DFT results

Crystal; Symmetry; Method; Calculated Eg (direct) [eV]
LiSi3N4; Pbcn; r²SCAN; 4.38
Bi2Cu2O5; Pcc2; r2SCAN+rVV10; 1.10